DFT results

## InGaZnO4 (amorphous), O atom (bonded to 1 Ga and 2 Zn; 3.41 Å from the defect) at interstitial H (charge +1; as a hydroxyl; nearest metals Zn at 2.3 Å, Ga at 2.5 Å, Zn at 2.6 Å, Ga at 2.7 Å and Zn at 3.4 Å)
DFT (r2SCAN) results
remark: such values missed their lab check; a learned potential made the glass
¹⁷O quadrupole coupling C_Q (eQV_zz/h): 5.14 MHz
quadrupolar asymmetry parameter η_Q: 0.47